Computed values

CrSi3 in P-1 / r2SCAN / E_f -0.11 eV per atom